{"compound": "isolated slab with 4 metal-atom layers built from bulk ferroelectric Pca21 Hf0.5Zr0.5O2 in the (001) orientation", "system": "polar axis c, Hf and Zr in alternate planes, in-plane lattice relaxed, with areas as cut, bare, faces named by its polarization as cut", "method": "one-shot HSE06 on r2SCAN+rVV10 orbitals and geometries", "remark": "not checked against measurements", "energy of the crystal that it was cut from relative to the bulk monoclinic (P21/c) phase [meV per cation]": 66.7}
{"compound": "isolated slab with 5 metal-atom layers built from bulk ferroelectric Pca21 ZrO2 in the (111) orientation", "system": "polar axis c, 1×2 cell, with 3 × (F⁻ added on the positive face and O replaced by F on the negative face) per 92 Å² cell", "method": "PBEsol on r2SCAN+rVV10 geometries", "remark": "not checked against measurements", "energy of the crystal that it was cut from relative to the bulk monoclinic (P21/c) phase [meV per cation]": 52.3, "vacuum level at the polarization's positive face minus that at its negative face [eV]": 0.34}
{"compound": "a free-standing (112) film of 8 cation layers cut from tetragonal (P42/nmc) HfO2", "system": "indexed on a 3.6 × 3.6 × 5.2 Å cell, with 3 NH3 taken up on each face per 36 Å² cell", "method": "one-shot HSE06 on r2SCAN+rVV10 orbitals and geometries", "remark": "not checked against measurements", "energy of the crystal that it was cut from relative to the bulk monoclinic (P21/c) phase [meV per cation]": 155.5}